Computed values

Formula & Space group & Functional & Result \\
\hline
C12H7LaN2O7 & Cc & r²SCAN+rVV10 & electron effective mass 2.80 electron masses \\
Ta6NbMo5 & Cmmm & r²SCAN & states at the Fermi level per eV per atom of its element (Ta 5d) 0.57; states at the Fermi level per eV per atom of its element (Nb 4d) 1.19; states at the Fermi level per eV per atom of its element (Mo 4d) 0.78 \\
Ba$_{2}$Au$_{4}$In$_{3}$Ge & P$\bar{4}$m2, #115 & r²SCAN & mean Bader charge (Ba) 1.33 e; mean Bader charge (Au) -0.97 e; mean Bader charge (In) 0.42 e; mean Bader charge (Ge) -0.03 e \\
ordered Ta$_{0.5}$Nb$_{0.5}$W$_{3}$ & Cmmm, #65 & r²SCAN & shear modulus 128 GPa; Young's modulus 335 GPa; Poisson ratio 0.31; density 17.5 g/cm³; hydrostatic bulk modulus 287 GPa; universal anisotropy index 0.10 \\